Calculated properties

At the HSE06 on r2SCAN geometries level, an H atom (neighbours Ga at 1.72 Å (which has 3 O), Ga at 1.74 Å (3 O); nearest O at 2.70 and 2.71 Å) at an O vacancy holding two H (charge +2; as one H on metal and a hydroxyl; the missing O was bonded to 2 Ga and 2 Zn; nearest metals Ga at 1.8 Å, Ga at 1.9 Å, Zn at 2.6 Å, Zn at 3.4 Å and Zn at 3.6 Å) in a-InGaZnO₄ (low density, 5.24 g/cc) (remark: such values missed their lab check, which had only other elements; a learned potential made the glass; includes a lasting rearrangement of the glass) shows a quadrupole coupling C_Q of ²H of 0.079 MHz and a field-gradient asymmetry η of 0.13.